## Bi4La2O9 [C2, No. 5]
r²SCAN results
electron effective mass m*: 1.45 m0

## pyrochlore Zr2La2O7, -2% biaxial strain in the (001) plane
r²SCAN results
electron effective mass m*: 1.03 m0

## La2NTeF [C2/m]
r²SCAN results
electron effective mass m*: 1.17 m0

## MgCN2 [R-3m]
r²SCAN results
electron effective mass m*: 0.94 m0

## Hg2PbSTe2 [Imm2, No. 44]
r²SCAN results
remark: doubtful
electron effective mass m*: 0.24 m0

## GeH2Cl2 [C2/m]
MS0 results
electron effective mass m*: 0.56 m0

## CH4N2Se [Pmc21, No. 26]
rVV10 results
electron effective mass m*: 2.18 m0

## KRhSe2 [R-3m], +2% uniaxial strain along [0001], other dimensions held
r²SCAN results
electron effective mass m*: 0.33 m0

## C4H6N4O3Se2 [P-1, No. 2], -0.8% biaxial strain in the (100) plane
r²SCAN+D3(BJ)-ATM results
electron effective mass m*: 3.09 m0

## C6H4BCl3N2Se [C2/m], at 1.5 GPa
r²SCAN+rVV10 results
electron effective mass m*: 2.48 m0

## PdCs2O2 [Immm, No. 71]
LMBJ results
electron effective mass m*: 1.23 m0

## AuCsSe2 [P4/mbm, No. 127], at 0.5 GPa
PBEsol results
electron effective mass m*: 0.51 m0